Computed values

Within PBE0-D3(BJ)//ωB97X-D3(BJ), the electron-impact fragmentation of TeCl(NCO) gas into the cation Te(NCO)⁺ and the atomic anion Cl⁻ (remark: not checked against measurements) is found to have a thermochemical threshold at 0 K of 7.72 eV.
An In atom (bonded to 5 O; to 6 O without the defect; 2.84 Å from the defect) at an O vacancy holding one H (charge +1; as H on metal; the missing O was bonded to 3 In and 1 Zn; nearest metals In at 2.1 Å, In at 2.2 Å, Zn at 2.4 Å, In at 2.8 Å and In at 3.4 Å) in amorphous In-Ga-Zn oxide (In:Ga:Zn = 10:1:1) was studied in r²SCAN (remark: such values missed their lab check, which had only other elements; a learned potential made the glass), where its ¹¹⁵In NQCC (C_Q) equals -320 MHz and its electric-field-gradient (EFG) asymmetry η equals 0.47.